{"formula": "polar orthorhombic ZrO2(111) thin film (space group Pca2_1) with chromium (111) top and bottom electrodes shorted together", "case": "6-cation-layer film, bcc-Cr strained to the film lattice, abrupt monodomain model, polarization referenced to the cubic fluorite phase", "xc": "LDA on r²SCAN+rVV10 geometries", "remark": "the same calculation in HSE06 missed its lab check; the electrode is strained by up to 6.5%; an electrode reconstructed; sensitive to spin", "electron barrier (interface that the polarization points away from) [eV]": 0.75, "electron barrier (interface that the polarization points toward) [eV]": 1.07, "hole barrier (interface that the polarization points away from) [eV]": 3.04, "hole barrier (interface that the polarization points toward) [eV]": 2.73}
{"formula": "oxygen-vacancy–fluorine complex near the interface of an amorphous La2O3 film on amorphous SiO2", "case": "1.8 Å deep in a-La2O3, measured from interface 1", "xc": "HISS", "remark": "one site in one model; includes a wider rearrangement of the stack; involves a charge at which the stack's own anions bond to each other; an unsure charge correction; the same calculation in HSE06 missed its lab check", "transition level above valence band of amorphous La2O3 (+3/+1) [eV]": 1.87}
{"formula": "antipolar Pbca phase of ZrO2 with Nd substituted on 6.25% of the cation sites and 1.56% of the O sites vacant for charge compensation", "case": "lattice-matched to the polar phase's (001) plane under 0% biaxial strain, own minimum-energy orientation, cation disorder from a single Zr30Nd2O63 SQS", "xc": "HSE06 on r²SCAN+rVV10 geometries", "remark": "not checked against measurements", "energy relative to the polar Pca21 film [meV per formula unit]": 0.6}
{"formula": "F substituting for N at the 180° domain wall on (21-30) in wurtzite GaN", "case": "IDB* inversion domain boundary, kinks every 2½ unit cells, wall step by motion of these kinks, defect charge +2, 1 defect per 87 Å² of wall", "xc": "PBEsol on r²SCAN+rVV10 geometries", "remark": "not checked against measurements; uncorrected for its images' field, which can attract the wall", "barrier for the wall to step through the defect (easier direction) [eV]": 0.665, "barrier for the wall to step through the defect (harder direction) [eV]": 0.670, "highest overall climb for the wall to pass the defect (easier direction) [eV]": 1.434, "highest overall climb for the wall to pass the defect (harder direction) [eV]": 1.518}